{"formula": "GaZr2Sb3", "sg": "P-4m2, tetragonal", "xc": "DFT (r2SCAN)", "Im ε_inter at ħω = 0.5 eV": 27, "Im ε_inter at ħω = 0.75 eV": 21, "Im ε_inter at ħω = 1 eV": 21, "Im ε_inter at ħω = 1.25 eV": 16, "Im ε_inter at ħω = 1.5 eV": 15, "Im ε_inter at ħω = 2 eV": 15}
{"formula": "Ba4AuSe3", "sg": "Pmmm", "xc": "r2SCAN+rVV10", "mean Bader charge on barium atoms [e]": 1.39, "mean Bader charge on gold atoms [e]": -1.21, "mean Bader charge on selenium atoms [e]": -1.45}
{"formula": "MgLa3", "sg": "Pm-3m, cubic", "xc": "DFT (r2SCAN)", "Im ε_inter at ħω = 0.5 eV": 52, "Im ε_inter at ħω = 0.75 eV": 43, "Im ε_inter at ħω = 1 eV": 45, "Im ε_inter at ħω = 1.25 eV": 42, "Im ε_inter at ħω = 1.5 eV": 35, "Im ε_inter at ħω = 2 eV": 20}
{"formula": "Ta4Nb4Pd", "sg": "I4/mmm", "xc": "DFT (r2SCAN)", "modulus of the niobium nuclear quadrupole coupling e²Qq/h [MHz]": 41.5, "maximum niobium nuclear quadrupole resonance (NQR) frequency [MHz]": 6.92, "electric field gradient Vzz at Pd [×10²¹ V/m²]": 8.81, "Pd quadrupolar asymmetry parameter ηQ": 0.00, "modulus of the palladium nuclear quadrupole coupling e²Qq/h [MHz]": 141, "maximum palladium nuclear quadrupole resonance (NQR) frequency [MHz]": 42.2}
{"formula": "AgNi3Sr2As4", "sg": "P-4m2, tetragonal", "xc": "DFT (r2SCAN)", "450 nm reflectance [%]": 26, "550 nm reflectance [%]": 35, "633 nm reflectance [%]": 55, "650 nm reflectance [%]": 58}
{"formula": "BiTiZr", "sg": "I4/mmm, tetragonal", "xc": "DFT (r2SCAN)", "net spin moment [Bohr magnetons per atom]": 0.00}
{"formula": "In2Mg5Si2", "sg": "Cmce, orthorhombic", "xc": "DFT (r2SCAN)", "Si–Si nearest-neighbor distance [angstrom]": 2.33, "shortest Mg–Si distance [angstrom]": 2.68, "shortest Mg–In distance [angstrom]": 3.01}
{"formula": "RuRhPdPt", "sg": "P4mm", "xc": "DFT (r2SCAN)", "(ρλ)_max (worst transport axis) [×10⁻¹⁶ Ω m²]": 9.98}